Computed values

SiSe (#5) by r2SCAN+rVV10 → Im ε_inter at ħω = 0.5 eV 2.7, Im ε_inter at ħω = 0.75 eV 2.3, Im ε_inter at ħω = 1 eV 1.2, Im ε_inter at ħω = 1.25 eV 0.73, Im ε_inter at ħω = 1.5 eV 0.77, Im ε_inter at ħω = 2 eV 1.1
Ca₂N₂Se (#2) by DFT (r2SCAN) → formation enthalpy -1.3 eV/atom
CdPbCl₄ (#12) by r2SCAN+rVV10 → dNN(Cd–Cl) 2.64 Å, dNN(Pb–Cl) 2.89 Å
ScTl₂KCl₆ (#148) by r2SCAN+rVV10 shifted to the HSE06 gap → refractive index at 589 nm (E ⊥ c) 1.90, real part of the refractive index for E ∥ c at 589 nm 1.89
Bi₁₂O₂₀As (#197) by DFT (r2SCAN) → As 4p orbital occupancy per atom 1.2, mean energy of the filled arsenic 4p states measured from the Fermi level -7.98 eV, O 2p orbital occupancy per atom 4.8, mean energy of the filled oxygen 2p states measured from the Fermi level -5.42 eV
Cr₂NaCs₃Cl₉ (#164) by r2SCAN+U+rVV10 → E above hull 23 meV/atom, theoretical density 3.58 g/cm3
HgGa2SeS3 (P1) by DFT (r2SCAN) → dNN(Ga–S) 2.29 Å, dNN(Ga–Se) 2.41 Å, dNN(Hg–S) 2.56 Å
LaCeBr6 (Amm2) by r2SCAN+rVV10 shifted to the HSE06 gap → long-wavelength refractive index 1.89, electronic contribution to the dielectric constant 3.58, RI at 589 nm 1.92, optical birefringence (λ → ∞) 0.079, birefringence at 589 nm 0.084, νd 44